Calculated properties

Ge5C (No. 189), -1% (0001) biaxial strain; PET-MAD-S 1.6 (machine-learned potential); strain energy Es: 2.579 meV/atom; mean in-plane stress (negative in compression): -2.272 GPa
ordered Mg0.25Zn0.75O (No. 156), -1.6% (0001) biaxial strain; rigid-ion Morse (force field); strain energy Es: 3.488 meV/atom; mean in-plane stress (negative in compression): -3.059 GPa
samarium monosulphide (No. 225), uniaxial [110] strain of -2%; PET-OMat-S (machine-learned potential); strain energy Es: 0.859 meV/atom; axial stress under uniaxial loading (tensile positive): -0.700 GPa
AlBNAs (No. 160), -2.25% biaxial strain parallel to (10-10), zero out-of-plane strain; PET-OMat-S (machine-learned potential); strain energy Es: 15.00 meV/atom; mean in-plane stress (negative in compression): -9.032 GPa